Simulation summary

compound	space group	case	theory	remark	result
amorphous Ga-Zn mixed oxide with a molar Ga-to-Zn ratio of 1:1	-	Zn atom (bonded to 4 O at 1.90 to 2.06 Å), melt-quench model no. 2, without defects	HSE06 on r2SCAN geometries	such values missed their lab check; a learned potential made the glass	⁶⁷Zn quadrupolar coupling constant C_Q 22.2 MHz
Hf-substituted rutile TiO2 (1 Hf_Ti per 8-f.u. cell)	-	(110) film coherently strained to SnO2, space group Cm, axes of the ideal rutile cell with a ≤ b	r2SCAN+rVV10	not checked against measurements; functionals give different space groups; for one orientation of the dopants; the cell is polar, so this may be a frozen ferroelectric's response; undoped rutile TiO2 comes out much too soft; includes local shifts around the defects	polarization P from ionic displacements and formal charges 21.6 μC cm⁻²
Lu-substituted wurtzite Al0.67Sc0.33N (12.5% cation-site substitution)	-	zero external stress, random alloy modelled by one Al26Sc16Lu6N48 SQS	hybrid DFT (HSE06)	-	piezoelectrically stiffened longitudinal sound velocity along the c axis 7.31 km s⁻¹
BH2OC(CF3)(CHC(CF3)(O)) adsorbed on Rh(111)	-	-	rev-vdW-DF2	this method missed its lab check on binding energies; a bond is so stretched that an adsorbate may be little more than its pieces; some starts fell apart, so it may be short-lived	free energy of adsorption with harmonic vibrational contributions at 200 °C and 10 Pa -1.10 eV; free energy of adsorption with harmonic vibrational contributions at 300 °C and 10 Pa -0.80 eV; free energy of adsorption with harmonic vibrational contributions at 400 °C and 10 Pa -0.51 eV
amorphous In-Zn mixed oxide with a molar In-to-Zn ratio of 2:1	-	In atom (neighbours O at 2.02, 2.05, 2.09 and 2.13 Å; nearest metal In at 3.22 Å; 2.42 Å from the defect) at an O vacancy (charge +2; the missing O was bonded to 3 In; nearest metals In at 2.2 Å, In at 2.4 Å, In at 2.6 Å, In at 3.2 Å and Zn at 3.3 Å)	LAK ΔSCF on r2SCAN geometries	not checked against measurements; a learned potential made the glass; without the cell's charged background, about 0.2 eV higher per unit of positive charge	In 3d binding energy relative to the average for indium in the defect-free film 0.39 eV
4H-SiC	P63mc	Na on C's site, 4H polytype, hexagonal (h) C site, charge +3, Na relaxed off the site, like an interstitial beside a vacancy, no free-carrier scattering, 1e20 defects/cm³	HSE06 (partly with r2SCAN force constants) + T-matrix and Boltzmann transport	the same calculation in r2SCAN missed its lab check on dopants that give free carriers; from a small supercell, whose images affect the defect strongly	mean rate of pure mass-difference scattering of phonons by defects at 2 THz 0.011 ns⁻¹; mean rate of pure mass-difference scattering of phonons by defects at 3 THz 0.058 ns⁻¹; mean rate of pure mass-difference scattering of phonons by defects at 4 THz 0.19 ns⁻¹; mean rate of pure mass-difference scattering of phonons by defects at 6 THz 1.2 ns⁻¹; mean rate of pure mass-difference scattering of phonons by defects at 8 THz 7.3 ns⁻¹; mean rate of pure mass-difference scattering of phonons by defects at 12 THz 6.1 ns⁻¹
Ta3N5	Cmcm	-	rev-vdW-DF2	-	maximum phonon frequency without LO-TO splitting 926 cm^-1; zero-point energy 0.072 eV/atom; phonon entropy at 298 K per mole of formula units 157.2 J/(mol K)
β-Si3N4(0001), surface coverage 6.0 NH2 nm⁻² and 6.0 NH nm⁻²	-	reaction N-H* + MoCl5 → N-MoCl4* + HCl (first ligand exchange), A = 1.50 nm² per surface cell	RPBE//r2SCAN+rVV10	not checked against measurements	energy of adsorption before reaction, with negative values for bound states -0.05 eV; reaction energy to the adsorbed product state, referenced to the separated reactants, before desorption 0.58 eV
the aqueous equilibrium [Si(C3H2O4)(OH)3]⁻ + C3H4O4 ⇌ [Si(C3H2O4)2(OH)(H2O)]⁻ + H2O	-	ligand, in any protonation state: malonate	LC-ωPBE-D3(BJ)/SMD//B3LYP-D4 with no outer waters	not checked against measurements, and ωB97M-V/SMD's mean absolute error on binding constants is 8.1 log units	log10 equilibrium constant (25 °C) 0.8
*SiH4 + *F → *SiH3 + *HF on MoSi2(10-11) (hexagonal, Si-terminated)	-	-	harmonic transition-state theory on RPBE//rev-vdW-DF2	-	log10(k_f/s⁻¹) at 200 °C, per site at unit coverages -6.5; log10(k_f/s⁻¹) at 300 °C, per site at unit coverages -3.4; log10(k_f/s⁻¹) at 400 °C, per site at unit coverages -1.2; common logarithm of the rate constant of the back reaction in s⁻¹ per site, at 300 °C and unit coverages 2.0
pristine (0001) facet of α-phase Al2O3	-	surface Al atom (bonded to 3 O, and to Cl of the adsorbate; 0.5 Å above the adsorbate-free surface's top heavy atom) beside reacted Si2Cl6 (split into Cl5Si2 (on Al and O) and Cl (on Al)), adsorbate coverage of 0.73 per nm²	PBEsol ΔSCF on r2SCAN+rVV10 geometries	its lab check passed, but had no case like this; its calibration, in a metal, may not carry over; other products may be lower	Al 2p3/2 core-level binding energy (CLBE, from the surface's pre-adsorption vacuum level, aligned to one measured peak) 78.65 eV
amorphous multicomponent oxide with In, Ga and Zn cations in a mole ratio of 3:1:2	-	Ga atom (bonded to 4 O; 3.50 Å from the defect) at an O vacancy holding one H (charge -1; as H on metal; the missing O was bonded to 4 In; nearest metals In at 1.9 Å, In at 2.0 Å, In at 2.3 Å, In at 2.3 Å and Ga at 3.5 Å)	DFT (r2SCAN)	not checked against measurements; a learned potential made the glass; metals trap two of the electrons, and in HSE06 such forms are almost never as stable as charge +1; without the cell's charged background, about 0.2 eV higher per unit of positive charge; with the core hole its sign may differ	initial-state ΔBE(Ga 1s) vs. the Ga mean in the defect-free film -0.20 eV; initial-state chemical shift of the Ga 1s XPS binding energy from the same atom's defect-free value -0.12 eV
AlOF (amorphous)	-	ligand transfer F* + TiCl4 → Cl* + TiFCl3, which hands Cl to a top Al atom (originally bonded to 4 F and 2 O), surface area of 1.39 nm² per cell	r2SCAN+rVV10	one site of one small amorphous model; the starting site has a lower form	Cl-Al separation at the saddle point (bond formed in the reaction) 2.36 Å; Ti-F separation at the saddle point (bond formed in the reaction) 2.10 Å; titanium-chlorine distance in the transition-state geometry, for the bond that breaks 3.12 Å; ν_imag of the transition state (lower bound) 58 cm^-1
Al3Sc	Pm-3m, cubic	Al_Sc–V_Sc defect complex	DFT (r2SCAN)	this method missed its lab check on diffusion in compounds	effective defect formation energy in the stoichiometric compound at 300 °C 3.09 eV
the aqueous cleavage of the Si-N bond of Si(NH2)3-NH2 (a cluster model of silicon nitride) by water (helped by F⁻)	-	3 further explicit waters, etchant at 1 mol/L, associative path	LC-ωPBE-D3(BJ)/SMD//B3LYP-D4	this method missed its lab check; the change with temperature is unreliable; ωB97M-V's Si-N barriers are far below those from measured etch rates	log10 of the Eyring rate constant per bond (s⁻¹) at 80 °C and 1 M etchant -2.4
amorphous HfO2 with 6.7 OH per nm²	-	tetrakis(dimethylamido)hafnium adsorbed on a full inhibitor layer of chlorotrimethylsilane (bound by SiMe3Cl + H* → SiC3H9* + HCl; 2.5 per nm²), less one molecule per cell,, 1.19 nm² cell, gas at 10 Pa	transition-state theory on HSE06-D3(BJ)//r2SCAN+rVV10	not checked against measurements; one patch of a glass that a learned potential made; with estimated vibrations	log10(equilibrium coverage) of the molecularly adsorbed species at 250 °C, as a fraction of sites and with reactions neglected -3.7
the reaction Ru(PhEt)* → Ru(cyclo[C(CHCH3)CHCHCHCHCH])* + H* on Ru(10-11)	-	PhEt: ethylbenzene	optB88-vdW//rev-vdW-DF2	this method puts whole depositions too far uphill	energy change of the surface reaction, each species adsorbed on its own -0.62 eV
vacancy-compensated Sc-doped ZrO2 (monoclinic, P21/c) with 6.25% Sc on cation sites and 1.56% vacancies on O sites	-	epitaxially strained to the (001) plane of the polar phase at -2% biaxial strain, in its own lowest-energy orientation, single Zr30Sc2O63 SQS	DFT (r2SCAN)	not checked against measurements	total energy difference with respect to the Pca2_1 ferroelectric film -38.9 meV per formula unit
wurtzite GaN with Lu on 33.3% of the cation sites	-	(0001) film at -1% biaxial strain, one quasi-random Ga32Lu16N48 cell	DFT (LDA)	the same calculation in HSE06 missed its lab check	computed band gap (counting any defect levels) 2.3 eV
cubic diamond (C)	-	point defect Ag_C, defect conc. 1E20/cm³, zero charge, 3 unpaired e⁻	PBEsol (partly with r2SCAN force constants) + T-matrix and Boltzmann transport	the same calculation in r2SCAN missed its lab check; leaves out scattering by the defect's spin or reorientation; from a small supercell, whose images affect the defect strongly	mean rate of pure mass-difference scattering of phonons by defects at 4 THz 5.0 ns⁻¹; mean rate of pure mass-difference scattering of phonons by defects at 6 THz 79 ns⁻¹; mean rate of pure mass-difference scattering of phonons by defects at 8 THz 860 ns⁻¹; mean rate of pure mass-difference scattering of phonons by defects at 12 THz 110 ns⁻¹; mean rate of pure mass-difference scattering of phonons by defects at 16 THz 61 ns⁻¹; mean rate of pure mass-difference scattering of phonons by defects at 24 THz 80 ns⁻¹
a shorted capacitor of wurtzite Al0.67Sc0.33N (0001) between C-ended TaC(111) electrodes	-	8 cation planes thick, ordered alloy with zigzag chains of the rarer cation, rock-salt TaC strained to fit the film, abrupt single-domain model	PBEsol on r2SCAN+rVV10 geometries	the same calculation in HSE06 missed its lab check	electron SBH at the interface on the tail side of the polarization vector 1.45 eV; electron barrier Φ_e at the interface with positive bound polarization charge 1.83 eV; p-type SBH (polarization away from the interface) 1.43 eV; hole barrier height for polarization directed toward the interface 1.06 eV
interstitial C at the coincidence interface of Al-terminated θ-CuAl2(001) with Ti(0001)	-	one impurity atom per 1.08 nm², near-coincidence match of 3:15 surface cells, in-plane rotation 15°, misfit accommodated by straining the titanium 0.1% and -3.6%	DFT (PBEsol)	the same calculation in r2SCAN missed its lab check; an idealized interface, with no sites tried inside the Ti; the partner has distorted; the interface was relaxed in a higher electronic state; the conductor would break within itself first	Rice-Wang change in work of separation per solute atom, solute on the CuAl2 fracture surface (negative if embrittling) 2.46 eV
the reaction CH3CH* → CH3C* + H* on Si-terminated ZrSi2(021) (axes c < a < b)	-	-	rev-vdW-DF2	this method missed its lab check	transition-state energy relative to the adsorbed reactant 0.72 eV
the reaction NH2* + O* → NH* + OH* on N-terminated ε-TaN(10-11)	-	-	RPBE//rev-vdW-DF2	the barrier may be too low, as DFT didn't follow the whole path; a much lower path may exist	transition-state energy relative to the separately adsorbed reactants 1.55 eV
the aqueous cleavage of the Si-O bond of Si(OH)2F-OH by F⁻	-	3 further explicit waters, etchant at 1 mol/L, associative path	r2SCAN-D4/SMD//B3LYP-D4	this method missed its lab check	ΔG(separated reactants → reactant complex) at 25 °C -6.1 kJ/mol; ΔG‡(TS1) vs. separated reactants (Si–F formation, 25 °C) 14.8 kJ/mol; relative Gibbs energy of the intermediate adduct (25 °C, separated reactants taken as zero) -3.3 kJ/mol; Gibbs free energy of TS2 (Si–O bond cleavage with H transfer) relative to the separated reactants at 25 °C 59.2 kJ/mol; Gibbs free energy of the product complex relative to the separated reactants at 25 °C -2.2 kJ/mol
free pair of neutral scandium and antimony atoms	-	lowest-energy electronic solution found	scalar-relativistic r2SCAN	-	highest occupied molecular orbital energy at a separation of 1.2 Å -3.24 eV; highest occupied molecular orbital energy at a separation of 1.3 Å -3.85 eV; highest occupied molecular orbital energy at a separation of 1.4 Å -3.83 eV; highest occupied molecular orbital energy at a separation of 1.5 Å -3.40 eV; highest occupied molecular orbital energy at a separation of 1.6 Å -3.93 eV; highest occupied molecular orbital energy at a separation of 1.8 Å -4.09 eV
SiHN(CH3)2 adsorbate on PtSi(011) with Si termination, indexed with axes b < a < c	-	-	rev-vdW-DF2	-	q_Bader(ads) 0.10 e; work function change upon adsorption at one adsorbate per 1.58 nm² -0.84 eV; highest adsorbate normal-mode frequency (harmonic approximation) 3035 cm^-1
isolated Cr atom on defective free-standing ML 1H-MoS2 (one V_S, upper S sublayer)	-	-	RPBE on r2SCAN+rVV10 geometries	not checked against measurements; assumes that the spin changes freely	E_a for penetration of the sheet from above, from the landing site 3.42 eV; activation energy for passing through the sheet from below, starting from the landing site 2.37 eV
the aqueous cleavage of the Si-Si bond of SiH(SiH3)2-SiH3 (a cluster model of silicon) by water	-	3 further explicit waters, in pure water, direct path with no adduct	DLPNO-CCSD(T)/CBS//B3LYP-D4 plus ωB97M-V/SMD solvation	this method missed its lab check; in ωB97M-V/SMD it lies below a neighboring minimum, so is no barrier from that side	ΔG(TS2, 2 H transfers) vs. separated reactants at 25 °C 143.8 kJ/mol
third saddle point along the reaction path for Si–O bond rupture by HF in water-solvated Si(OH)F2-OSiH3 (cluster model for SiO2)	-	3 further explicit waters, etchant at 1 mol/L, associative path; at this point: Si-O breaks	B3LYP-D4/C-PCM	-	length of the Si–O bond to the leaving group 2.483 Å; imag. freq. (abs. value) 80 cm^-1
aqueous cleavage of the As-O bond of As(OH)2-OAs(OH)2 (a cluster model of the native oxide of a III-V compound of As) by F⁻	-	3 additional explicit H₂O, etchant at 1 mol L⁻¹, associative reaction path	B3LYP-D4/C-PCM	this method missed its lab check	free energy difference at 25 °C between the two points that fix the ωB97M-V barrier (upper minus lower) 62.8 kJ/mol
pristine Co(0001)	-	reaction Ru(tmm)(CO)3 → Ru(tmm)(CO)2* + CO* (Ru(tmm)(CO)3 = tricarbonyl(trimethylenemethane)ruthenium), A = 0.84 nm² per cell	rev-vdW-DF2//r2SCAN+rVV10	r2SCAN+rVV10 missed its lab check on barriers	saddle-point energy relative to the isolated reactants -2.40 eV